* K2Ag2Cd (R-3m): r²SCAN spin polarization of the current (negative for minority spin) 0.0 %
* LaB₃C₃ (Amm2, orthorhombic): r²SCAN net magnetization 0.0 μB/atom